Calculated properties

## Sn3O4 (P21/c), +2% uniaxial strain along [001]
LDA results
elastic strain energy: 1.597 meV atom⁻¹
applied uniaxial stress (σ > 0 for tension): 1.750 GPa

## VMnGa (I4mm), -1.5% uniaxial strain along [001]
PET-OMat-S (machine-learned potential) results
elastic strain energy: 1.237 meV atom⁻¹
applied uniaxial stress (σ > 0 for tension): -2.016 GPa

## Ruddlesden-Popper K₃Zn₂F₇, (100) plane strained biaxially by +1.6%
r²SCAN results
elastic strain energy: 2.673 meV atom⁻¹
average in-plane stress (σ_xx + σ_yy)/2 (tensile > 0): 1.791 GPa

## AuAgCl6 (P312), +3.38% shear strain between [0001] and [1-100]
r²SCAN results
elastic strain energy: 0.700 meV atom⁻¹
τ: 0.278 GPa

## Ti₃Ir₂Pt (P4/mmm), (001) plane strained biaxially by +2.4%
PET-OMAD-S (machine-learned potential) results
elastic strain energy: 14.08 meV atom⁻¹
average in-plane stress (σ_xx + σ_yy)/2 (tensile > 0): 5.880 GPa

## diamond (carbon), ε = +2.4% along [111], all other strain components zero
PET-OMat-S (machine-learned potential) results
elastic strain energy: 11.10 meV atom⁻¹
applied uniaxial stress (σ > 0 for tension): 25.44 GPa

## ZnTe (zinc telluride), sheared by +3% between the [001] and [110] axes
SCAN+rVV10 results
elastic strain energy: 2.397 meV atom⁻¹
τ: 0.920 GPa

## InGaAlAs₃ (P3m1), uniaxial strain ε = -1.5% along [0001]
PBEsol+D3(BJ) results
elastic strain energy: 2.041 meV atom⁻¹
applied uniaxial stress (σ > 0 for tension): -1.762 GPa

## TiVSi (P4/nmm), uniaxial strain ε = +2% along [100]
MACE-MPA-0 (machine-learned potential) results
elastic strain energy: 0.196 meV atom⁻¹
applied uniaxial stress (σ > 0 for tension): 0.358 GPa

## PbSnSSe (R3m), ε = +1.6% along [11̄00], all other strain components zero
r²SCAN+rVV10 results
elastic strain energy: 0.681 meV atom⁻¹
applied uniaxial stress (σ > 0 for tension): 0.705 GPa

## alpha-B (R-3m), -1.2% biaxial strain in the (0001) plane
r²SCAN results
elastic strain energy: 3.815 meV atom⁻¹
average in-plane stress (σ_xx + σ_yy)/2 (tensile > 0): -7.262 GPa

## CoPS (cobalt phosphosulphide) (Pmn2₁), uniaxial strain ε = -2% along [100]
MS-PBEl results
elastic strain energy: 4.431 meV atom⁻¹
applied uniaxial stress (σ > 0 for tension): -5.118 GPa

## BiTeF (P3m1), uniaxial strain ε = +0.8% along [112̄0]
r²SCAN+D3(BJ)-ATM+SOC results
elastic strain energy: 0.303 meV atom⁻¹
applied uniaxial stress (σ > 0 for tension): 0.479 GPa

## Hf₃Pt₂SSe₉ (P3m1), uniaxial strain ε = +1% along [11̄00]
r²SCAN+rVV10 results
elastic strain energy: 0.928 meV atom⁻¹
applied uniaxial stress (σ > 0 for tension): 1.274 GPa

## SnTe (tin monotelluride) (R3̄m), (0001) plane strained biaxially by +1.5%
rVV10 results
elastic strain energy: 2.971 meV atom⁻¹
average in-plane stress (σ_xx + σ_yy)/2 (tensile > 0): 0.901 GPa

## In₂GeTe (I4̄2d), (001) plane strained biaxially by +1.6%
PET-MAD-S 1.6 (machine-learned potential) results
elastic strain energy: 2.884 meV atom⁻¹
average in-plane stress (σ_xx + σ_yy)/2 (tensile > 0): 0.891 GPa